YSc2S2 in R-3m by r2SCAN meta-GGA → C_abs/V of a small sphere in water (400–700 nm) 33 μm²/μm³, C_abs/V of a small sphere in water (700–1350 nm) 6.8 μm²/μm³
CaLaSn4 in Cmcm by r2SCAN meta-GGA → C_abs/V of a small sphere in water (400–700 nm) 14 μm²/μm³, C_abs/V of a small sphere in water (700–1350 nm) 4.0 μm²/μm³
Mg₂TiAl₅ in I4/mmm by r2SCAN meta-GGA → C_abs/V of a small sphere in water (400–700 nm) 8.6 μm²/μm³, C_abs/V of a small sphere in water (700–1350 nm) 3.1 μm²/μm³
BaMg₂AgAu in I4mm by r2SCAN meta-GGA → C_abs/V of a small sphere in water (400–700 nm) 27 μm²/μm³, C_abs/V of a small sphere in water (700–1350 nm) 3.7 μm²/μm³
ordered Bi₂Te₂.₅Se₀.₅ in C2/m by r2SCAN+rVV10 → C_abs/V of a small sphere in water (400–700 nm) 9.1 μm²/μm³, C_abs/V of a small sphere in water (700–1350 nm) 2.4 μm²/μm³
Y₅S₆ in C2/m by r2SCAN meta-GGA → C_abs/V of a small sphere in water (400–700 nm) 22 μm²/μm³, C_abs/V of a small sphere in water (700–1350 nm) 25 μm²/μm³
La₃In₂Sn in P3̄m1 by r2SCAN meta-GGA → C_abs/V of a small sphere in water (400–700 nm) 18 μm²/μm³, C_abs/V of a small sphere in water (700–1350 nm) 4.1 μm²/μm³
Y₂PdPt in P4/mmm by r2SCAN meta-GGA → C_abs/V of a small sphere in water (400–700 nm) 32 μm²/μm³, C_abs/V of a small sphere in water (700–1350 nm) 7.8 μm²/μm³
SrPdGa₂Ge in Imm2 by r2SCAN meta-GGA → C_abs/V of a small sphere in water (400–700 nm) 14 μm²/μm³, C_abs/V of a small sphere in water (700–1350 nm) 7.3 μm²/μm³
Y₃Mg₃RhCuAu in P6̄ by r2SCAN meta-GGA → C_abs/V of a small sphere in water (400–700 nm) 21 μm²/μm³, C_abs/V of a small sphere in water (700–1350 nm) 5.3 μm²/μm³
Ru₂NbSi in P4/mmm by r2SCAN meta-GGA → C_abs/V of a small sphere in water (400–700 nm) 9.4 μm²/μm³, C_abs/V of a small sphere in water (700–1350 nm) 5.9 μm²/μm³
MgFe3Rh4 in Pmmm by r2SCAN meta-GGA → C_abs/V of a small sphere in water (400–700 nm) 9.8 μm²/μm³, C_abs/V of a small sphere in water (700–1350 nm) 3.3 μm²/μm³
Ce₂N₂H in P3̄m1 by r2SCAN meta-GGA → C_abs/V of a small sphere in water (400–700 nm) 6.3 μm²/μm³, C_abs/V of a small sphere in water (700–1350 nm) 0.98 μm²/μm³
Sc₃Au₁₁ in Immm by r2SCAN meta-GGA → C_abs/V of a small sphere in water (400–700 nm) 20 μm²/μm³, C_abs/V of a small sphere in water (700–1350 nm) 5.2 μm²/μm³
Mn₂NiIr in I4̄m2 by r2SCAN meta-GGA → C_abs/V of a small sphere in water (400–700 nm) 10 μm²/μm³, C_abs/V of a small sphere in water (700–1350 nm) 3.1 μm²/μm³
La₅Zn₂In₅ in C2/m by r2SCAN meta-GGA → C_abs/V of a small sphere in water (400–700 nm) 16 μm²/μm³, C_abs/V of a small sphere in water (700–1350 nm) 4.2 μm²/μm³
Ru₂GaB₂ in I4/mmm by r2SCAN meta-GGA → C_abs/V of a small sphere in water (400–700 nm) 8.8 μm²/μm³, C_abs/V of a small sphere in water (700–1350 nm) 9.9 μm²/μm³
CaPtAs in I4₁md by r2SCAN meta-GGA → C_abs/V of a small sphere in water (400–700 nm) 19 μm²/μm³, C_abs/V of a small sphere in water (700–1350 nm) 11 μm²/μm³
Na₄AuSn in Fmmm by r2SCAN meta-GGA → C_abs/V of a small sphere in water (400–700 nm) 22 μm²/μm³, C_abs/V of a small sphere in water (700–1350 nm) 11 μm²/μm³
Y₂Ni₁₂Si₇ in P6̄ by r2SCAN meta-GGA → C_abs/V of a small sphere in water (400–700 nm) 20 μm²/μm³, C_abs/V of a small sphere in water (700–1350 nm) 5.8 μm²/μm³
Ca5Al in Cmmm by r2SCAN meta-GGA → C_abs/V of a small sphere in water (400–700 nm) 46 μm²/μm³, C_abs/V of a small sphere in water (700–1350 nm) 6.5 μm²/μm³
Zr2Cu2SnSiAs2 in P-4m2 by r2SCAN meta-GGA → C_abs/V of a small sphere in water (400–700 nm) 12 μm²/μm³, C_abs/V of a small sphere in water (700–1350 nm) 4.5 μm²/μm³
Ca₃Ta₃NbN₈ in R3̄m by r2SCAN meta-GGA → C_abs/V of a small sphere in water (400–700 nm) 7.3 μm²/μm³, C_abs/V of a small sphere in water (700–1350 nm) 18 μm²/μm³
Cu2AuZn2 in P4/mbm by r2SCAN meta-GGA → C_abs/V of a small sphere in water (400–700 nm) 14 μm²/μm³, C_abs/V of a small sphere in water (700–1350 nm) 4.1 μm²/μm³